Calculated properties

H replacing O in the TiN(001)/m-HfO2(010)/TiN(001) stack with 3.7 additional O per square nanometre, d = 2.0 Å from the electrode's outermost plane, interface 1, 2 Hf + 1 Ti coordination, 9.4×10¹³ cm^-2; r2SCAN (remark: one site in one model); Bader electron transfer from the defect to the electrode 0.54; d(H–Ti), shortest bond of the H atom 2.1 Å; net atomic charge of H from Bader analysis -0.66 e